First-principles data

Compound; Space group; Method; Bulk modulus K [GPa]
BiSc4Te3; I4/mmm; r2SCAN+rVV10; 69
MoP4O12; P-1; r2SCAN+U; 34